DFT results

r2SCAN + T-matrix and Boltzmann transport gives silicon on the boron site (SiB) in BN [F-43m, cubic] (defects of charge +1 at 1 × 10²⁰ cm⁻³, no scattering by free electrons or holes) (remark: this method missed its lab check on dopants that give free carriers; the defect's scattering is probably a little low) a κ_lat at 300 K with the defect modeled as a pure force-constant perturbation of 698 W/m-K.

HSE06 (partly with r2SCAN force constants) + T-matrix and Boltzmann transport gives Fe on C's site in 4H-SiC [P63mc] (4H polytype, quasi-cubic (k) C site, neutral, Fe relaxed off the site, like an interstitial beside a vacancy, averaged over directions) (remark: the same calculation in r2SCAN missed its lab check; from a small supercell, whose images affect the defect strongly) a lattice thermal conductivity κ_L (300 K, 1e17 defects/cm³) of 468 W/m-K, a phononic thermal conductivity at 300 K with 1 × 10¹⁸ defects per cubic centimeter of 441 W/m-K, a phonon contribution to the thermal conductivity at 300 K with 1 × 10¹⁹ defects per cm³ of 327 W/m-K and a phonon thermal conductivity at 300 K and a defect density of 1 × 10²⁰ cm⁻³ of 164 W/m-K.

HSE06 (partly with r2SCAN force constants) + T-matrix and Boltzmann transport gives selenium on the oxygen site (SeO) in α-Al2O3 (direction-averaged, at a neutral defect density of 1e20 cm^-3) (remark: the same calculation in r2SCAN missed its lab check) a κ_L (300 K, boundary MFP 20 nm) of 10.1 W/m-K, a κ_L (300 K, boundary MFP 100 nm) of 15.3 W/m-K and a κ_L (300 K, boundary MFP 1000 nm) of 22.0 W/m-K.

HSE06 (partly with r2SCAN force constants) + T-matrix and Boltzmann transport predicts that beryllium on the gallium site (BeGa) in cubic GaAs (defects of charge -1, ignoring scattering from mobile carriers) (remark: the same calculation in r2SCAN missed its lab check on dopants that give free carriers; the defect's scattering is probably a little low) has a lattice thermal conductivity κ_L (300 K, 1e17 defects/cm³) of 46.2 W/m-K, a phononic thermal conductivity at 300 K with 1 × 10¹⁸ defects per cubic centimeter of 46.0 W/m-K, a phonon contribution to the thermal conductivity at 300 K with 1 × 10¹⁹ defects per cm³ of 44.4 W/m-K, a phonon thermal conductivity at 300 K and a defect density of 1 × 10²⁰ cm⁻³ of 35.6 W/m-K and a lattice thermal conductivity at 300 K for a defect concentration of 1 × 10²¹ cm⁻³ of 18.7 W/m-K.

r2SCAN + T-matrix and Boltzmann transport predicts that B on Mg's site in MgO [Fm-3m] (neutral, 1 unpaired electron, B relaxed off the site) (remark: this method missed its lab check; leaves out scattering by the defect's spin or reorientation) has a lattice thermal conductivity κ_L (300 K, 1e17 defects/cm³) of 53.8 W/m-K, a phononic thermal conductivity at 300 K with 1 × 10¹⁸ defects per cubic centimeter of 53.5 W/m-K, a phonon contribution to the thermal conductivity at 300 K with 1 × 10¹⁹ defects per cm³ of 51.6 W/m-K, a phonon thermal conductivity at 300 K and a defect density of 1 × 10²⁰ cm⁻³ of 40.3 W/m-K and a lattice thermal conductivity at 300 K for a defect concentration of 1 × 10²¹ cm⁻³ of 21.2 W/m-K.

r2SCAN + T-matrix and Boltzmann transport gives tungsten on the aluminum site (WAl) in cubic AlAs (1 × 10^20 defects per cm^3, each with charge +1 and 2 unpaired electrons, no phonon scattering by free carriers) (remark: this method missed its lab check on dopants that give free carriers; the defect's scattering is probably a little low; leaves out scattering by the defect's spin or reorientation) a κ_L (300 K, boundary MFP 20 nm) of 6.90 W/m-K, a κ_L (300 K, boundary MFP 100 nm) of 13.5 W/m-K and a κ_L (300 K, boundary MFP 1000 nm) of 21.1 W/m-K.

HSE06 (partly with r2SCAN force constants) + T-matrix and Boltzmann transport predicts that interstitial Fe in diamond-cubic Ge [Fd-3m] (charge +1, 3 unpaired electrons, no free-carrier scattering, 1e20 defects/cm³) (remark: the same calculation in r2SCAN missed its lab check on dopants that give free carriers; leaves out scattering by the defect's spin or reorientation; rough, as its electronic state depends on the k-points; rough, as an atom is too loosely held to be harmonic) has a phonon thermal conductivity at 300 K including only the defect's force-constant perturbation and not its mass of 40.3 W/m-K.

r2SCAN + T-matrix and Boltzmann transport predicts that Ge on Zn's site in ZnInGaO4 [R3m] (ordered model, charge +2, no free-carrier scattering, 1e20 defects/cm³) (remark: this method missed its lab check on dopants that give free carriers; the defect's scattering is probably a little low; the real, disordered material conducts heat much less well) has a 300 K lattice thermal conductivity k_⊥c of 23.0 W/m-K and a lattice thermal conductivity along the c axis at 300 K of 16.8 W/m-K.

r2SCAN + T-matrix and Boltzmann transport gives aluminum on the indium site (AlIn) in cubic In2O3 (In site with S6 symmetry, charge state +2, free-carrier scattering neglected) (remark: this method missed its lab check on dopants that give free carriers; the defect's scattering is probably a little low; rough, as it's largely extrapolated to long waves) a lattice thermal conductivity at 300 K for a defect concentration of 1 × 10²¹ cm⁻³ of 5.05 W/m-K.

HSE06 (partly with r2SCAN force constants) + T-matrix and Boltzmann transport predicts that tantalum on the gallium site (TaGa) in zinc-blende GaP [F-43m, cubic] (uncharged, 2 unpaired e⁻) (remark: the same calculation in r2SCAN missed its lab check; leaves out scattering by the defect's spin or reorientation; from a small supercell, whose images affect the defect strongly) has a lattice thermal conductivity κ_L (300 K, 1e17 defects/cm³) of 113 W/m-K, a phononic thermal conductivity at 300 K with 1 × 10¹⁸ defects per cubic centimeter of 104 W/m-K, a phonon contribution to the thermal conductivity at 300 K with 1 × 10¹⁹ defects per cm³ of 74.2 W/m-K, a phonon thermal conductivity at 300 K and a defect density of 1 × 10²⁰ cm⁻³ of 37.6 W/m-K and a lattice thermal conductivity at 300 K for a defect concentration of 1 × 10²¹ cm⁻³ of 14.8 W/m-K.

HSE06 (partly with r2SCAN force constants) + T-matrix and Boltzmann transport predicts that the lithium interstitial (Li(i)) in beta-Si3N4 [P6_3/m, hexagonal] (direction-averaged, q = +1, n_def = 1e20 cm⁻³, carrier-phonon scattering not included) (remark: the same calculation in r2SCAN missed its lab check on dopants that give free carriers; the defect's scattering is probably a little low; this method makes the pure crystal's conductivity far too high; rough, as an atom is too loosely held to be harmonic) has a κ_L (300 K, boundary MFP 20 nm) of 23.8 W/m-K, a κ_L (300 K, boundary MFP 100 nm) of 59.2 W/m-K and a κ_L (300 K, boundary MFP 1000 nm) of 121 W/m-K.

HSE06 (partly with r2SCAN force constants) + T-matrix and Boltzmann transport predicts that yttrium on the aluminum site (YAl) in wurtzite AlN (direction-averaged, at a neutral defect density of 1e20 cm^-3) (remark: the same calculation in r2SCAN missed its lab check) has a κ_L (300 K, boundary MFP 20 nm) of 29.0 W/m-K, a κ_L (300 K, boundary MFP 100 nm) of 58.6 W/m-K and a κ_L (300 K, boundary MFP 1000 nm) of 88.4 W/m-K.

HSE06 (partly with r2SCAN force constants) + T-matrix and Boltzmann transport predicts that the hydrogen interstitial (H(i)) in bromellite (BeO) (defects of charge +1 at 1 × 10²⁰ cm⁻³, no scattering by free electrons or holes) (remark: the same calculation in r2SCAN missed its lab check on dopants that give free carriers; the defect's scattering is probably a little low; rough, as an atom is too loosely held to be harmonic) has a 300 K lattice thermal conductivity k_⊥c of 183 W/m-K and a lattice thermal conductivity along the c axis at 300 K of 169 W/m-K.

PBEsol (partly with r2SCAN force constants) + T-matrix and Boltzmann transport predicts that fluorine on the phosphorus site (FP) in cubic AlP (off-centre F configuration with q = +2, phonon–electron scattering omitted) (remark: the same calculation in r2SCAN missed its lab check on dopants that give free carriers; the defect's scattering is probably a little low) has a lattice thermal conductivity κ_L (300 K, 1e17 defects/cm³) of 82.4 W/m-K, a phononic thermal conductivity at 300 K with 1 × 10¹⁸ defects per cubic centimeter of 80.4 W/m-K, a phonon contribution to the thermal conductivity at 300 K with 1 × 10¹⁹ defects per cm³ of 66.9 W/m-K, a phonon thermal conductivity at 300 K and a defect density of 1 × 10²⁰ cm⁻³ of 34.7 W/m-K and a lattice thermal conductivity at 300 K for a defect concentration of 1 × 10²¹ cm⁻³ of 12.5 W/m-K.

PBEsol (partly with r2SCAN force constants) + T-matrix and Boltzmann transport gives nickel on the tin site (NiSn) in rutile SnO2 [P4_2/mnm, tetragonal] (uncharged defects, mean over crystal directions) (remark: the same calculation in r2SCAN missed its lab check) a lattice thermal conductivity κ_L (300 K, 1e17 defects/cm³) of 38.4 W/m-K, a phononic thermal conductivity at 300 K with 1 × 10¹⁸ defects per cubic centimeter of 38.3 W/m-K, a phonon contribution to the thermal conductivity at 300 K with 1 × 10¹⁹ defects per cm³ of 37.4 W/m-K, a phonon thermal conductivity at 300 K and a defect density of 1 × 10²⁰ cm⁻³ of 31.4 W/m-K and a lattice thermal conductivity at 300 K for a defect concentration of 1 × 10²¹ cm⁻³ of 17.5 W/m-K.

HSE06 (partly with r2SCAN force constants) + T-matrix and Boltzmann transport gives the zinc interstitial (Zn(i)) in cubic diamond (C) (defects of charge +2 at 1 × 10²⁰ cm⁻³, no scattering by free electrons or holes) (remark: the same calculation in r2SCAN missed its lab check on dopants that give free carriers; may not be converged in the phonon mesh; from a small supercell, whose images affect the defect strongly) a κ_L (300 K, boundary MFP 20 nm) of 55.2 W/m-K, a κ_L (300 K, boundary MFP 100 nm) of 124 W/m-K and a κ_L (300 K, boundary MFP 1000 nm) of 197 W/m-K.

PBEsol (partly with r2SCAN force constants) + T-matrix and Boltzmann transport gives silver on the gallium site (AgGa) in wurtzite GaN (-2 charge state, excluding phonon scattering by free carriers, isotropic average) (remark: the same calculation in r2SCAN missed its lab check on dopants that give free carriers; the defect's scattering is probably a little low) a lattice thermal conductivity κ_L (300 K, 1e17 defects/cm³) of 223 W/m-K, a phononic thermal conductivity at 300 K with 1 × 10¹⁸ defects per cubic centimeter of 214 W/m-K, a phonon contribution to the thermal conductivity at 300 K with 1 × 10¹⁹ defects per cm³ of 174 W/m-K, a phonon thermal conductivity at 300 K and a defect density of 1 × 10²⁰ cm⁻³ of 88.2 W/m-K and a lattice thermal conductivity at 300 K for a defect concentration of 1 × 10²¹ cm⁻³ of 31.3 W/m-K.

PBEsol (partly with r2SCAN force constants) + T-matrix and Boltzmann transport gives aluminum on the zirconium site (AlZr) in m-ZrO2 (direction-averaged, q = -1, n_def = 1e20 cm⁻³, carrier-phonon scattering not included) (remark: the same calculation in r2SCAN missed its lab check on dopants that give free carriers; the defect's scattering is probably a little low; the host's anharmonic force constants fit less well than usual) a κ_L (300 K, boundary MFP 20 nm) of 4.66 W/m-K, a κ_L (300 K, boundary MFP 100 nm) of 6.71 W/m-K and a κ_L (300 K, boundary MFP 1000 nm) of 8.76 W/m-K.

PBEsol (partly with r2SCAN force constants) + T-matrix and Boltzmann transport predicts that Sn on Hf's site in monoclinic HfO2 [P21/c] (charge -2, no free-carrier scattering, 1e20 defects/cm³, averaged over directions) (remark: the same calculation in r2SCAN missed its lab check on dopants that give free carriers; the defect's scattering is probably a little low; the host's anharmonic force constants fit less well than usual) has a κ_L (300 K, boundary MFP 20 nm) of 4.72 W/m-K, a κ_L (300 K, boundary MFP 100 nm) of 7.12 W/m-K and a κ_L (300 K, boundary MFP 1000 nm) of 9.79 W/m-K.

PBEsol (partly with r2SCAN force constants) + T-matrix and Boltzmann transport gives arsenic on the aluminum site (AsAl) in zinc-blende AlSb (neutral charge state) (remark: the same calculation in r2SCAN missed its lab check; from a small supercell, whose images affect the defect strongly) a lattice thermal conductivity κ_L (300 K, 1e17 defects/cm³) of 40.6 W/m-K, a phononic thermal conductivity at 300 K with 1 × 10¹⁸ defects per cubic centimeter of 39.2 W/m-K, a phonon contribution to the thermal conductivity at 300 K with 1 × 10¹⁹ defects per cm³ of 31.7 W/m-K, a phonon thermal conductivity at 300 K and a defect density of 1 × 10²⁰ cm⁻³ of 17.1 W/m-K and a lattice thermal conductivity at 300 K for a defect concentration of 1 × 10²¹ cm⁻³ of 5.98 W/m-K.

r2SCAN + T-matrix and Boltzmann transport predicts that tantalum on the indium site (TaIn) in zinc-blende InP [F-43m, cubic] (neutral charge state, spin moment 2 μ_B, defect density 1×10²⁰ cm⁻³) (remark: this method missed its lab check; leaves out scattering by the defect's spin or reorientation) has a phonon thermal conductivity at 300 K with the defect's mass mismatch but unchanged force constants of 34.4 W/m-K and a κ_lat at 300 K with the defect modeled as a pure force-constant perturbation of 41.9 W/m-K.

HSE06 (partly with r2SCAN force constants) + T-matrix and Boltzmann transport predicts that fluorine on the phosphorus site (FP) in c-BP (charge q = 0, with off-site relaxation of F, n_def = 1×10²⁰ cm⁻³) (remark: the same calculation in r2SCAN missed its lab check; from a small supercell, whose images affect the defect strongly) has a phonon thermal conductivity at 300 K with the defect's mass mismatch but unchanged force constants of 454 W/m-K and a κ_lat at 300 K with the defect modeled as a pure force-constant perturbation of 137 W/m-K.

HSE06 (partly with r2SCAN force constants) + T-matrix and Boltzmann transport gives hydrogen on the arsenic site (HAs) in cubic InAs [F-43m, cubic] (charge state +2, off-site H (interstitial–vacancy-like), free-carrier scattering neglected, defect concentration 1×10²⁰ cm⁻³) (remark: the same calculation in r2SCAN missed its lab check on dopants that give free carriers) a phonon thermal conductivity at 300 K with the defect's mass mismatch but unchanged force constants of 23.6 W/m-K.

r2SCAN + T-matrix and Boltzmann transport gives interstitial F in cubic BAs [F-43m] (charge -1, no free-carrier scattering, 1e20 defects/cm³) (remark: this method missed its lab check on dopants that give free carriers) a phonon thermal conductivity at 300 K including only the defect's force-constant perturbation and not its mass of 340 W/m-K.